According to r²SCAN, YPt2In2 (space group P-3m1) has a V/N of 21.7 Å³/atom.
At the r²SCAN level, Sr4Hf3ZrO12 (space group P-1) shows a DOS effective mass m_d* of the conduction band of 0.82 m0, an effective conduction band density of states (300 K) of 1.9e+19 per cm³, a splitting between the lowest and second-lowest conduction bands of 0.07 eV, a hole effective mass m_p* of 4.0 m0, a hole DOS effective mass of 13 m0 and an effective valence band density of states (300 K) of 1.2e+21 per cm³.
At the r²SCAN level, Ca3Ir4Si4 (space group Immm) shows a total DOS at the Fermi energy calculated with SOC of 0.36 per eV per atom and a cohesive energy E_c including the spin-orbit interaction of 5.46 eV/atom.
At the HSE06 level, SrAgFe2Cl8 (space group C2/m) shows a calculated E_g^dir of 1.42 eV.
At the r²SCAN+rVV10 level, K3CeAc2S6 (space group C2/m) shows an effective mass m_n* for electrons 2° away from the a axis of 10 m0, an electron effective mass along b of 11 m0 and an electron effective mass at 2° from c* of 22 m0.
At the r²SCAN level, TaNb3W2Mo6 (space group Immm) shows an average Bader charge of Ta of 0.37 e, an average Bader charge of Nb of 0.60 e, an average Bader charge of W of -0.47 e and an average Bader charge of Mo of -0.20 e.
According to r²SCAN+U, Na2CuCdF6 (space group P2_1/c) has a net magnetic moment μ of 0.00 μB per atom.
According to r²SCAN, CaRh4As12 (space group Im-3) has an unscreened Drude plasma frequency ħω_p of 2.04 eV, a first (lowest) plasmon energy of 18.78 eV, a solar absorptance of an opaque sample of 54 %, a daylight transmittance of a 10 nm film of 18 % and a mean imaginary dielectric constant ε₂ due to interband transitions at wavelengths of 800 to 2500 nm of 12.